Calculated properties

rhombohedral Sr$_{2}$NI(0001)/cubic Ge(100) interface by r2SCAN+rVV10 with HSE06 band edges -> valence offset (film less substrate) -1.71 eV, conduction offset (film less substrate) 0.423 eV